{"compound": "SnSr₂I₆", "space_group": "C2/m, No. 12", "method": "optB86b-vdW", "directionally averaged hole effective mass (harmonic mean) [mₑ]": 1.204}
{"compound": "InAgMgCaSe₄", "space_group": "I4̄, No. 82", "method": "hybrid DFT (HSE06)", "ΔHf [eV per atom]": -1.11}